{"compound": "ScHfPt4In2", "space_group": "P-6m2", "method": "r²SCAN", "quadrupole coupling size (Hf) [MHz]": 1345, "highest NQR line (Hf) [MHz]": 288, "field gradient Vzz (In) [×10²¹ V/m²]": 20.7, "field gradient's asymmetry (In)": 0.00, "quadrupole coupling size (In) [MHz]": 387, "highest NQR line (In) [MHz]": 64.5}
{"compound": "monoclinic Bi2Mo3O10(TeO3)2", "space_group": "C2/c", "method": "r²SCAN", "bulk over shear modulus": 1.49, "longitudinal sound speed [km/s]": 3.92, "transverse sound speed [km/s]": 2.34, "mean sound speed [km/s]": 2.59, "Debye temperature [K]": 320, "minimum lattice thermal conductivity [W/(m K)]": 0.83}
{"compound": "orthorhombic Ta-Fe-Ni-Pt compound TaFeNiPt", "space_group": "Pmmm", "method": "r²SCAN", "formation energy [eV per atom]": -0.35}
{"compound": "Rb2Zn2SnTe4", "space_group": "C2/m", "method": "r2SCAN+rVV10", "volume [Å³ per atom]": 33.5}
{"compound": "tetragonal Mg-Ga-Sn compound MgGaSn2", "space_group": "P4/mmm", "method": "r²SCAN", "mean Bader basin volume (Mg) [Å³]": 7.7, "mean Bader basin volume (Ga) [Å³]": 22.7, "mean Bader basin volume (Sn) [Å³]": 31.0}
{"compound": "LaRhGe2Si", "space_group": "I4mm", "method": "r²SCAN", "states at the Fermi level per eV per atom of its element (La 5d)": 0.26, "states at the Fermi level per eV per atom of its element (La 4f)": 0.10, "states at the Fermi level per eV per atom of its element (Rh 4d)": 0.35, "states at the Fermi level per eV per atom of its element (Ge 4s)": 0.054, "states at the Fermi level per eV per atom of its element (Ge 4p)": 0.21, "states at the Fermi level per eV per atom of its element (Si 3p)": 0.30}
{"compound": "Ni2MnFe3(PO4)6", "space_group": "R3", "method": "r2SCAN+U", "resistivity times mean free path along worst axis [×10⁻¹⁶ Ω m²]": 181, "spin polarisation of current [%]": 36}
{"compound": "ErInSnCl6", "space_group": "P312", "method": "HSE06", "remark": "4f levels left out", "calculated band gap [eV]": 4.05}
{"compound": "BaSr12", "space_group": "I4/m", "method": "r²SCAN", "nearest neighbours (Sr–Sr) [Å]": 4.30, "nearest neighbours (Ba–Sr) [Å]": 4.37}
{"compound": "tetragonal Ti-V-Co compound Ti2VCo3", "space_group": "P4/mmm", "method": "r²SCAN", "magnetisation [T]": 0.59, "spin polarisation at Fermi level [%]": 62}
{"compound": "tetragonal Ag-Au-Ga compound Ag4AuGa3", "space_group": "I4/mmm", "method": "r²SCAN", "resistivity times mean free path along worst axis [×10⁻¹⁶ Ω m²]": 13.1}
{"compound": "tetragonal Ru-Zr-Sn compound Ru2ZrSn", "space_group": "P4/mmm", "method": "r²SCAN", "electrons per atom (filled shells, Sn 5p)": 2.7, "band centre from the Fermi level (filled shells, Sn 5p) [eV]": -4.35}
{"compound": "tetragonal EuZnAsF", "space_group": "P4/nmm", "method": "r²SCAN", "mean Bader basin volume (Eu) [Å³]": 18.8, "mean Bader basin volume (Zn) [Å³]": 14.1, "mean Bader basin volume (As) [Å³]": 28.2, "mean Bader basin volume (F) [Å³]": 13.2}
{"compound": "Hf4IrPd", "space_group": "P4/mcc", "method": "r²SCAN", "permittivity at 633 nm (ε1)": -4.6, "permittivity at 633 nm (ε2)": 19}
{"compound": "tetragonal Ti-Ta-Pd-Pt compound TiTaPdPt", "space_group": "P4mm", "method": "r²SCAN", "permittivity at 633 nm (ε1)": -0.94, "permittivity at 633 nm (ε2)": 24}
{"compound": "monoclinic Ca-Au-Zn compound Ca3Au4Zn7", "space_group": "C2/m", "method": "r²SCAN", "plasma frequency [eV]": 4.76, "rms Fermi velocity [×10⁵ m/s]": 6.72, "resistivity times mean free path [×10⁻¹⁶ Ω m²]": 15.8, "lowest plasma frequency [eV]": 4.07, "highest plasma frequency [eV]": 5.50, "resistivity times mean free path along best axis [×10⁻¹⁶ Ω m²]": 11.8}